Computed values

We ran r²SCAN on Hf3Nb2Ge3 (space group P63/mcm) and found that its hafnium 5d density of states at the Fermi energy per eV per hafnium atom is 0.69, its niobium 4d density of states at the Fermi energy per eV per niobium atom is 0.88, its germanium 4s density of states at the Fermi energy per eV per germanium atom is 0.014 and its germanium 4p density of states at the Fermi energy per eV per germanium atom is 0.065.